Computed values

At the LDA level, a two-dimensional (2D) nanosheet of Sn2SeTe (biaxial strain ε_∥ = +1.2%) shows a strain energy of 2.445 meV/atom and a mean in-plane stress (σ_xx + σ_yy)/2 (negative in compression) of 1.566 N/m. At the MACE-MPA-0 (machine-learned potential) level, MgMoN2 [P63/mmc] (+1.5% shear strain between [11-20] and [0001]) shows a strain energy of 0.664 meV/atom and a shearing stress (τ) of 1.407 GPa. According to PET-MAD-S 1.6 (machine-learned potential), Y3Pd2In3 [P-62m] (-2.4% biaxial strain in the (0001) plane, other dimensions held) has a strain energy of 14.43 meV/atom and an average in-plane stress (tensile positive) of -4.277 GPa. At the HISS level, Cu2SnTe3 [Imm2] (+1.5% biaxial strain in the (010) plane, other dimensions held) shows a strain energy of 4.712 meV/atom and an average in-plane stress (tensile positive) of 1.688 GPa. At the PET-OMat-S (machine-learned potential) level, a two-dimensional (2D) nanosheet of CrOCl (+0.5% in-plane uniaxial strain perpendicular to the shortest lattice vector) shows a strain energy of 0.282 meV/atom and a σ_2D (uniaxial, tensile positive) of 0.814 N/m. At the SevenNet-0 (machine-learned potential) level, CrMnPt6 [P4/mmm] (+2% biaxial strain in the (110) plane, other dimensions held) shows a strain energy of 16.35 meV/atom and an average in-plane stress (tensile positive) of 8.174 GPa. According to SevenNet-l3i5 (machine-learned potential), Cd2PbK2Te4 [#12] ([100] axis strained uniaxially by +2%) has a strain energy of 1.022 meV/atom and a stress along the uniaxial loading direction (positive for tension) of 0.419 GPa. At the rVV10 level, C4H5NO4S [#2] (+4.5% biaxial strain in (001), no Poisson relaxation) shows a strain energy of 3.313 meV/atom and an average in-plane stress (tensile positive) of 0.980 GPa. According to CHGNet 0.3.0 (machine-learned potential), Au6LaSi2 [#123] (+1.6% biaxial strain parallel to (001)) has a strain energy of 1.054 meV/atom and an average in-plane stress (tensile positive) of 0.565 GPa. At the r²SCAN+rVV10 level, HfSSe [#186] (under uniaxial strain of +1.5% in the [1-100] direction, other dimensions fixed) shows a strain energy of 2.154 meV/atom and a stress along the uniaxial loading direction (positive for tension) of 2.018 GPa. At the r²SCAN+D3(BJ) level, Sn2S3Se [#12] (+2% biaxial strain in (001), no Poisson relaxation) shows a strain energy of 5.917 meV/atom and an average in-plane stress (tensile positive) of 1.953 GPa. At the PET-OMat-S (machine-learned potential) level, Ru2PuSi2 [#69] (+3.6% biaxial strain in (001), no Poisson relaxation) (remark: not the ground state) shows a strain energy of 43.54 meV/atom and an average in-plane stress (tensile positive) of 10.97 GPa. At the HSE06 level, CoPtAl2 [P21] (-0.75% uniaxial strain along [100]) (remark: doubtful) shows a strain energy of 0.596 meV/atom and a stress along the uniaxial loading direction (positive for tension) of -1.849 GPa. At the PET-OMAD-S (machine-learned potential) level, ZnAg2SiSSe3 [#8] (-1.2% biaxial strain parallel to (001)) shows a strain energy of 1.551 meV/atom and an average in-plane stress (tensile positive) of -0.916 GPa. At the rVV10 level, HfZr2S2Se4 [#156] (-0.75% biaxial strain parallel to (0001)) shows a strain energy of 1.265 meV/atom and an average in-plane stress (tensile positive) of -1.056 GPa. According to Stillinger-Weber (force field), Zn5CdSSe5 [#156] ([11-20] axis strained uniaxially by -2.4%) has a strain energy of 3.349 meV/atom and a stress along the uniaxial loading direction (positive for tension) of -1.893 GPa. According to GFN1-xTB (tight binding), AlGaAs2 [#115] (+1.8% shear, axes [100] and [001]) has a strain energy of 0.861 meV/atom and a shearing stress (τ) of 0.670 GPa. At the GGA-PBEsol level, Al3Sc9O2 [#164] ([11-20] axis strained uniaxially by -3.6%) shows a strain energy of 11.69 meV/atom and a stress along the uniaxial loading direction (positive for tension) of -6.010 GPa. At the EAM (force field) level, MoWCo4Ni2 [Cmmm] (+1.2% biaxial strain in the (010) plane) (remark: doubtful: it relaxed to a cell whose proportions differ from the given one's by over 8%) shows a strain energy of 1.413 meV/atom and an average in-plane stress (tensile positive) of 1.417 GPa. At the CHGNet 0.3.0 (machine-learned potential) level, CrCs4GeBr12 [#166] ([0001] axis strained uniaxially by -3%) shows a strain energy of 1.273 meV/atom and a stress along the uniaxial loading direction (positive for tension) of -0.374 GPa. According to bond-order (force field), ZnTe (+2.25% shear, axes [110] and [001]) has a strain energy of 1.142 meV/atom and a shearing stress (τ) of 0.592 GPa. According to CHGNet 0.3.0 (machine-learned potential), AlFe4VSi2 [#160] ([0001] axis strained uniaxially by -2.4%) has a strain energy of 4.167 meV/atom and a stress along the uniaxial loading direction (positive for tension) of -5.235 GPa. According to GGA-PBEsol, Hg3MgSe4 [#7] (under uniaxial strain of +2% in the [001] direction, other dimensions fixed) has a strain energy of 2.476 meV/atom and a stress along the uniaxial loading direction (positive for tension) of 1.443 GPa. At the SevenNet-l3i5 (machine-learned potential) level, IrErSi3 [#107] ([001] axis strained uniaxially by +1.6%) shows a strain energy of 1.157 meV/atom and a stress along the uniaxial loading direction (positive for tension) of 1.350 GPa.